{"formula": "K2CrS2", "sg": "Ibam", "xc": "r2SCANh", "band gap calculated with the r2SCANh hybrid functional [eV]": 1.91, "difference between the direct and fundamental band gaps (r2SCANh) [eV]": 0.00}
{"formula": "wurtzite SiC", "measured": "SiC (phase not stated): formation enthalpy -65.3 kJ/mol (298 K)", "xc": "GGA-PBE", "formation energy from the elements [eV atom⁻¹]": -0.2}